Crystal & Symmetry & Method & Result \\
\hline
β-Cd3O6Te & - & r2SCAN+rVV10, averaged at 300 K & mean hole mass 3.16 mₑ \\
Pb4GeS5 & P1 & a calculation of effective masses (r2SCAN on HSE06's structure, without spin-orbit coupling) & mean hole mass 0.69 mₑ; density-of-states mass of the electrons 0.41 mₑ; electron mass in the lightest direction 0.24 mₑ; electron mass in the heaviest direction 0.33 mₑ; electrons' distance to the next band at their edge 0.86 eV; density-of-states mass of the holes 1.27 mₑ \\
ISrTe & P21/c & r2SCAN+rVV10, averaged at 300 K & mean hole mass 0.17 mₑ \\
BiKS2 & R-3m & r2SCAN+rVV10, averaged at 300 K & mean hole mass 1.70 mₑ \\
CrSe & P42/mmc & r2SCAN+rVV10, averaged at 300 K & mean hole mass 0.97 mₑ \\
Bi2Br3Cl3 & R32 & r2SCAN+rVV10, averaged at 300 K & mean hole mass 0.42 mₑ \\
CuLuS2 & Pnma & a calculation of effective masses (r2SCAN on HSE06's structure, without spin-orbit coupling) & mean hole mass 1.39 mₑ; density-of-states mass of the electrons 1.82 mₑ; electron mass in the lightest direction 0.31 mₑ; electron mass in the heaviest direction 3.12 mₑ; electrons' distance to the next band at their edge 0.26 eV; density-of-states mass of the holes 1.96 mₑ \\
Ag2BiI5 & I4/m & r2SCAN+rVV10, averaged at 300 K & mean hole mass 1.15 mₑ \\
As2NaO7Sc & C2 & r2SCAN, averaged at 300 K & mean hole mass 4.31 mₑ \\
BiLiSr & P63/mmc & r2SCAN+rVV10, averaged at 300 K & mean hole mass 0.24 mₑ \\
Ag2BaS2 & P-3m1 & r2SCAN, averaged at 300 K & mean hole mass 0.79 mₑ \\
Br2Sn2Te & R-3m & r2SCAN, averaged at 300 K & mean hole mass 0.58 mₑ \\
Br6Cu5Li & P3m1 & r2SCAN, averaged at 300 K & mean hole mass 2.24 mₑ \\
K2MgTa2O7 & R-3m & a calculation of effective masses (r2SCAN on HSE06's structure, without spin-orbit coupling) & mean hole mass 3.25 mₑ; density-of-states mass of the electrons 0.64 mₑ; electron mass in the lightest direction 0.62 mₑ; electron mass in the heaviest direction 0.67 mₑ; electrons' distance to the next band at their edge 1.52 eV; density-of-states mass of the holes 4.89 mₑ \\
RbSc5Te8 & C2/m & r2SCAN+rVV10, averaged at 300 K & mean hole mass 0.33 mₑ \\
BiRhZr & F-43m & r2SCAN+D4, averaged at 300 K & mean hole mass 0.53 mₑ \\
CrGeS4Tl & Pm & r2SCAN, averaged at 300 K & mean hole mass 1.61 mₑ \\
AlGeS3 & R-3 & r2SCAN+rVV10, averaged at 300 K & mean hole mass 1.07 mₑ \\
Cl4K2Pd & P4/mmm & a calculation of effective masses (r2SCAN on HSE06's structure, without spin-orbit coupling) & mean hole mass 4.34 mₑ; density-of-states mass of the electrons 1.82 mₑ; electron mass in the lightest direction 0.87 mₑ; electron mass in the heaviest direction 10.28 mₑ; electrons' distance to the next band at their edge 4.73 eV; density-of-states mass of the holes 9.23 mₑ \\
BaP2Zn2 & P-3m1 & r2SCAN, averaged at 300 K & mean hole mass 0.40 mₑ \\
BiBrTe & P3m1 & r2SCAN+rVV10, averaged at 300 K & mean hole mass 0.85 mₑ \\
Ba2O3Pd & Immm & r2SCAN, averaged at 300 K & mean hole mass 2.04 mₑ \\
LiZnSb & F-43m & r2SCAN, averaged at 300 K & mean hole mass 0.23 mₑ \\
CuFeS2 & I-42d & r2SCAN, averaged at 300 K & mean hole mass 1.05 mₑ \\
BiBrCu & R-3m & r2SCAN+rVV10, averaged at 300 K & mean hole mass 0.42 mₑ \\
Ga4SSe3 & R3m & r2SCAN+rVV10, averaged at 300 K & mean hole mass 0.41 mₑ \\
I5InLi4 & I4/m & r2SCAN+rVV10, averaged at 300 K & mean hole mass 0.40 mₑ \\
Cl3In2Tl & Cmcm & r2SCAN, averaged at 300 K & mean hole mass 0.41 mₑ \\
Ac2O2Te & I4/mmm & r2SCAN, averaged at 300 K & mean hole mass 0.63 mₑ \\
MnSbTe2I & P3m1 & r2SCAN+rVV10, averaged at 300 K & mean hole mass 0.81 mₑ \\
Na3PbSb3Te7 & R3 & r2SCAN+rVV10, averaged at 300 K & mean hole mass 0.52 mₑ \\
CdHgI4 & C2/m & a calculation of effective masses (r2SCAN on HSE06+D3's structure, without spin-orbit coupling) & mean hole mass 1.14 mₑ; density-of-states mass of the electrons 0.79 mₑ; electron mass in the lightest direction 0.35 mₑ; electron mass in the heaviest direction 0.78 mₑ; electrons' distance to the next band at their edge 1.42 eV; density-of-states mass of the holes 2.54 mₑ \\